Task: estimate the HSE06 hybrid DFT result for Y3Cu2Au (P4/mmm).
Answer: mean atomic volume 22.0 A^3/atom

Q: What does PET-OMat-S (machine-learned potential) give for Zr2SiGe (Pmc21)?
A: The mean atomic volume is 18.4 A^3/atom.

Task: estimate the DFT (PBEsol) result for Ir5Co (Pm).
Answer: mean atomic volume 13.6 A^3/atom

Task: estimate the DFT (PBEsol) result for quaternary Heusler TiFeCoSn.
Answer: mean atomic volume 13.4 A^3/atom

Task: estimate the SevenNet-l3i5+D3(BJ) (machine-learned potential) result for Y2LuScO6 (P21/c).
Answer: mean atomic volume 12.9 A^3/atom

Q: What does DFT (PBEsol) give for Mg3Cd2BeS3Te3 (Cm)?
A: The mean atomic volume is 26.2 A^3/atom.

Task: estimate the MACE-MPA-0 (machine-learned potential) result for Zr4TiAl3 (Fmmm).
Answer: mean atomic volume 19.6 A^3/atom

Q: What does MEAM (force field) give for NiFe3Co3 (Fmm2)?
A: The mean atomic volume is 11.4 A^3/atom.

Q: What does r2SCAN meta-GGA give for Cs2PbGe2Te4 (C2/m)?
A: The mean atomic volume is 38.0 A^3/atom.

Q: What does rev-vdW-DF2 give for MoVW2Se8 (P2)?
A: The mean atomic volume is 21.1 A^3/atom.

Q: What does MACE-MPA-0 (machine-learned potential) give for Ba2IrRh3Ga10 (Cm)?
A: The mean atomic volume is 20.4 A^3/atom.

Q: What does r2SCAN meta-GGA give for TaNb6Co6 (R-3m)?
A: The mean atomic volume is 14.1 A^3/atom.